HSE06 on r2SCAN geometries predicts that an In atom (bonded to 6 O at 2.08 to 2.41 Å) (the lower in coupling of 2 such) in amorphous In-Zn oxide (In:Zn = 2:1) (defect-free, quenched sample 7) (remark: such values missed their lab check, which had only other elements; a learned potential made the glass) has a ¹¹⁵In C_Q of -346 MHz. ωB97M-V//ωB97X-D3(BJ) predicts that WO(CH3)F3 + Al(CH3)3 → WO(CH3)2F2 + Al(CH3)2F (gas-phase ligand exchange) (remark: not checked against measurements) has an enthalpy of reaction at 298 K of -53.9 kJ/mol, a Gibbs free energy of the products relative to the reactants at 100 °C and 1 bar of -54.8 kJ/mol, a Gibbs free energy of the products relative to the reactants at 200 °C and 1 bar of -55.3 kJ/mol, a Gibbs free energy of the products relative to the reactants at 300 °C and 1 bar of -55.9 kJ/mol and a Gibbs free energy of the products relative to the reactants at 400 °C and 1 bar of -56.5 kJ/mol. r2SCAN gives Si on Hf's site near the interface of monoclinic HfO2(001) on amorphous SiO2 (0.4 Å into the monoclinic HfO2 layer from interface 2, 7-fold coordinated by O) (remark: one site in one model; includes a wider rearrangement of the stack; involves a charge at which the stack's own anions bond to each other; the same calculation in HSE06 missed its lab check) an effective correlation energy U for defect charge q = +1 of -0.23 eV. r2SCAN ΔSCF gives an In atom (neighbours O at 2.09, 2.13, 2.22, 2.26 and 2.33 Å; H at 1.92 Å; nearest metal Zn at 2.92 Å; 1.92 Å from the defect) at interstitial H (charge -1; as H on metal; nearest metals In at 1.9 Å, In at 2.0 Å, In at 3.0 Å, Zn at 3.5 Å and Zn at 3.6 Å) in amorphous 2:1:3 indium-gallium-zinc oxide (remark: not checked against measurements; a learned potential made the glass; usually not the lowest form at this charge; includes a lasting rearrangement of the glass; without the cell's charged background, about 0.2 eV higher per unit of positive charge) a ΔBE(In 3d) relative to the In mean in the defect-free film of -0.18 eV. r2SCAN+rVV10 on rev-vdW-DF2 geometries gives an ordered monolayer of the aminosilane C10H12F5NSi (O-H* + R-SiMe2(NMe2) → O-SiMe2R* + HNMe2, R = pentafluorophenyl) on 4H-SiC(0001) with one OH on every top-layer Si atom (1-molecule cell, 2.44 molecules/nm²) (remark: this kind of calculation missed its lab check; on the hexagonally stacked one of this polytype's two terraces; such changes were mostly too negative; the uncoated slab has two close forms, which differ in work function) a work function change upon coating (vacuum level shift, no band bending) of 0.80 eV. HSE06 ΔSCF on r2SCAN+rVV10 geometries predicts that a Cl atom (bonded to Al, and to Ti of the surface) of intact adsorbed AlMe2Cl on bare anatase TiO2(101) (coverage 0.86 per nm²) (remark: not checked against measurements) has an EB(Cl 2p3/2) minus EB of Cl bonded to Al in gaseous AlMe2Cl of -1.29 eV. r2SCAN + a Boltzmann size-effect model gives Ca2Pt2Cd intermetallic [Immm] ((011)-oriented single crystal, current direction [100], completely diffuse boundary scattering at the surfaces) (remark: not checked against measurements; its bulk resistivity comes from a calculation that missed its lab check) a resistivity of a 5 nm wide square wire at 295 K of 26.6 μΩ cm, a resistivity of a 10 nm wide square wire at 295 K of 17.6 μΩ cm and a resistivity of a 20 nm wide square wire at 295 K of 13.0 μΩ cm. RPBE ΔSCF on r2SCAN+rVV10 geometries predicts that a C atom (bonded to 3 C and As) of intact adsorbed AsH2(tBu) on adsorbate-free Cu (111) facet (surface coverage 1.14 nm⁻²) (remark: its lab check passed, but had no case like this; the hole is probably overscreened in this small cell) has a binding energy of the C 1s photoemission line (zero at the Fermi level, calibrated using one measured line) of 285.13 eV. PBEsol predicts that the band of the skeletal bend at CH bonded to two C and Mg (mixed with the bend of CH bonded to two C and Mg; the higher in wavenumber of 2 such; 2 modes per cell) at the reacting site after the step O-SiMe3* + MgCp2 → O-Mg(C5H5)* + Si(C5H5)Me3 (earlier: SiMe3(NMe2) binds at O-H and loses NMe2 as HNMe2) on SiO2(101) (α-cristobalite, 4.9 single silanols/nm²) (1.6 nm² per periodic cell) (remark: not checked against measurements; the product may have lower forms; rough, from few k-points) has a per-cell infrared absorption intensity summed over x and y in the surface plane of 6.9 km/mol. r2SCAN+rVV10 predicts that the etch step (*N)(*O)2Si(NH2) + HCl(g) → (*N)(*O)SiCl(NH2) + *OH (HCl breaking the Si-O back bond) on amorphous Si2N2O with 1.7 NH2, 3.4 OH and 3.4 NH per nm² (at the Si that starts bonded to O at 1.63, O at 1.64, N at 1.71 and N at 1.72 Å, whose 1.63 Å bond breaks, 1.18 nm² cell) (remark: a proton is already shared or passed in the adsorbed state; one patch of a glass that a learned potential made; one site of one small amorphous model; the surface is metastable, as it has a lower form) has a ZPE correction to E_ads (before reaction) of 0.13 eV. LAK on r2SCAN geometries gives an In atom (bonded to 4 O; to 6 O without the defect; 3.82 Å from the defect) at an O vacancy holding one H (charge -1; as H on metal; the missing O was bonded to 1 In and 2 Ga; nearest metals Ga at 1.9 Å, Ga at 1.9 Å, Zn at 3.0 Å, Ga at 3.1 Å and Ga at 3.2 Å) in amorphous 1:2:1 indium-gallium-zinc oxide (remark: such values missed their lab check, which had only other elements; a learned potential made the glass; it may ionize in a larger cell; metals trap two of the electrons, and in HSE06 such forms are almost never as stable as charge +1; includes a lasting rearrangement of the glass) a ¹¹⁵In C_Q of 226 MHz. r2SCAN predicts that interstitial Ir in TiSi [Pnma] has a net Bader charge of iridium of -2.07 e, a local magnetic moment on Ir of 0 Bohr magnetons, a V_rel of 25.3 Å³, a shortest iridium-silicon distance of 2.32 Å and a shortest iridium-titanium distance of 2.36 Å. RPBE on rescaled rev-vdW-DF2 geometries predicts that inward diffusion of O at the Al/Rh-terminated RhAl(110) surface (1.3 O atoms/nm², from its most stable site up to 2.15 Å deep to that 2.15 to 4.3 Å deep) (remark: not checked against measurements) has an overall energy barrier without zero-point correction of 0.40 eV. r2SCAN predicts that a Ga atom (bonded to 5 O at 1.85 to 1.99 Å) in gallium zinc oxide (amorphous, 5 Ga per 1 Zn) (pristine structure from quench run 7) (remark: such values missed their lab check; a learned potential made the glass) has a ⁷¹Ga NMR quadrupolar coupling parameter C_Q of 10.1 MHz and a quadrupole asymmetry parameter η of 0.75. r2SCAN on PBEsol geometries predicts that randomly placed Al atoms on Si sites in NiSi [Pnma] (3.1 per 100 lattice sites, or 6% of the Si sites) has an estimated relative weight of Ni states in the Fermi-level PDOS of 82 %, an estimated relative weight of Si states in the Fermi-level PDOS of 18 % and an estimated relative weight of Al states in the Fermi-level PDOS of 1 %. r2SCAN gives an extra B atom in amorphous Ti60Ni40 (in one cell, at the highest saddle of the easiest endless path, with nearby atoms Ni 1.96, Ni 2.10, Ti 2.18, Ti 2.26, Ti 2.28, Ti 2.44, Ti 2.51 Å away, without zero-point energy) (remark: not checked against measurements; a learned potential made the glass) an activation energy of permeation per B atom, w.r.t. α-rhombohedral B of 0.31 eV and an activation energy of the diffusion coefficient of 1.45 eV.